| crystal | space group | case | theory | remark | result |
|---|---|---|---|---|---|
| Ga₂InBSb₄ | Pm | +3% equibiaxial strain in (001), other strain components zero | r2SCAN | - | softest optical mode frequency at q = 0 (negative if unstable) 41.77 cm⁻¹ |
| Be2SnSiAs4 | I-4 | +0.8% biaxial strain in the (110) plane | PBEsol | - | softest optical mode frequency at q = 0 (negative if unstable) 91.46 cm⁻¹ |
| Ge₂BO₃Br | P321 | - | TPSS | - | atomic volume 17 Å³ per atom |
| Cu₃K₃Sb₂ | R-3m | - | LDA | - | formation energy per atom -0.2 eV/atom |
| Ga₄PAs₂Sb | P-4m2 | - | r2SCAN0 | - | calculated direct gap Eg,dir 1.960 eV |
| Sn₂CaS₃ | I4/mmm | - | r2SCAN | - | average electron effective mass 0.12 m_0 |
| WVSi₂C₄ | P3m1 | - | PBEsol | without LO-TO splitting | highest phonon wavenumber at q = 0 (without LO–TO splitting) 823 cm⁻¹ |
| Cd₂MgSeTe₂ | Cm | under 8 GPa | PBEsol | without LO-TO splitting | highest phonon wavenumber at q = 0 (without LO–TO splitting) 352 cm⁻¹ |
| CoMn | Pmma | biaxially strained by +1% in the (001) plane | PBEsol | - | average DOS within approximately ±0.2 eV of the Fermi level 1.033 states/eV per atom; ⟨vF⟩ 2.698 10⁵ m/s; strain energy per atom 4.173 meV per atom; mean biaxial stress (tension positive) 6.325 GPa |
| Al₂AgCuBr₈ | C2 | - | PET-OMat-S (machine-learned potential) | - | bulk modulus K 5 GPa |
| RbHS | Cmc21 | at 3 GPa | HSE06+BSE | - | binding energy of the first direct exciton 0.588 eV; BSE refractive index at 589 nm 2.013 |
| GaZr₂Sb₃ | P-4m2 | - | r2SCAN-L | - | average DOS within approximately ±0.2 eV of the Fermi level 0.359 states/eV per atom |
| B1 MgSe | - | +2.4% [001] uniaxial strain, lateral dimensions fixed | PBEsol | - | strain energy per atom 3.495 meV per atom; longitudinal stress in uniaxial tension (+) or compression (−) 2.705 GPa |
| Co4CuAgAl2 | Cmmm | +4.5% biaxial strain in the (001) plane | PET-OMat-S (machine-learned potential) | - | atomic volume 13 Å³ per atom |
| SrCaMgPAs | Cmc21 | - | HSE06 | - | softest optical mode frequency at q = 0 (negative if unstable) 82.50 cm⁻¹ |
| Ti4WNi3 | P4/mmm | - | HSE06 | without LO-TO splitting | highest phonon wavenumber at q = 0 (without LO–TO splitting) 331 cm⁻¹ |